{"formula": "Ni3CuAl4", "sg": "R-3m", "xc": "EAM (force field)", "volume [Å^3/atom]": 13}